DFT results

With r2SCAN+rVV10, we obtain for the reaction GeH4(g) + Cl* → H* + GeH3Cl(g) (exchange with a surface group; the two bonds swap partners) at a surface Si atom on Cl-covered Si0.75Ge0.25(001) 2×1 surface, epitaxially strained by −1.0% to match Si (cell cross-section 2.36 nm² parallel to the surface) (remark: not checked against measurements; one random arrangement of the alloy) a ΔE_ads before reaction (negative if bound) of -0.11 eV, an energy of the separated products relative to the separated reactants of 0.25 eV, a reaction energy from separated reactants to adsorbed products, before desorption of 0.22 eV and an energy cost of desorbing the gaseous product from the surface of 0.03 eV. Calculations on the reaction SiH3Cl(g) → SiH3* + Cl* (dissociative adsorption; SiH3 goes to the C atom and Cl to the Si atom) at an atom of a step's edge and a top atom bonded to it (bare Si and bare C) on 4H-SiC(000-1) with bilayer-height steps and H termination away from the reaction site (cell cross-section 2.62 nm² parallel to the surface) with HSE06-D3(BJ)//r2SCAN+rVV10 (remark: not checked against measurements) yield a ΔE_ads before reaction (negative if bound) of -0.53 eV and a ΔE_rxn from the separated reactants to the product of -3.57 eV. Calculations on the reaction AsH3(g) + H* → AsH2* + H2(g) (exchange with a surface group; the two bonds swap partners) at a surface Si atom that is rebonded to a step on H-terminated Si(001)-(2×1) with rebonded SB steps (cell cross-section 4.73 nm² parallel to the surface) with RPBE//r2SCAN+rVV10 (remark: not checked against measurements) yield a ΔE_ads before reaction (negative if bound) of 0.14 eV, an energy of the separated products relative to the separated reactants of -0.18 eV, a reaction energy from separated reactants to adsorbed products, before desorption of -0.12 eV and an energy cost of desorbing the gaseous product from the surface of -0.07 eV. With ωB97M-V//r2SCAN+rVV10 with a CCSD(T) cluster correction, we obtain for the reaction O-H* + SiMe3(NEt2) → O-SiMe2(NEt2)* + CH4 (first ligand exchange) on α-cristobalite SiO2(101) surface with a single-silanol density of 4.9 nm⁻² (cell cross-section 1.63 nm² parallel to the surface) (remark: not checked against measurements) a ΔE_ads before reaction (negative if bound) of -0.95 eV, an energy of the separated products relative to the separated reactants of -1.93 eV, a reaction energy from separated reactants to adsorbed products, before desorption of -2.16 eV and an energy cost of desorbing the gaseous product from the surface of 0.23 eV.